First-principles data

Ti₂TaRu₆Al₃ (P-3m1, #164) was studied in DFT-PBEsol, where its lowest optical phonon at the zone centre (negative if imaginary) equals 95.25 cm⁻¹.